- tetragonal ZnNi, (110) surface, t_film = 5.7 Å: PBEsol WF 4.62 eV
- monoclinic V₂MgO₆ (#12), neutral O vacancy (Vac(O)) (2-fold site), 27-site supercell, all Δμ = 0 relative to the elemental phases: LDA (remark: doubtful: it includes the strain energy of another functional's geometry) ΔE_f 4.93 eV
- tetragonal In₂Te₅ (#87): PBEsol bulk modulus B_0 21 GPa
- CaSnF6 (R-3), Ga substituting for Sn, 1 in 4: revPBE net spin magnetisation per cell 1 Bohr magnetons, maximum local spin moment 0.159 Bohr magnetons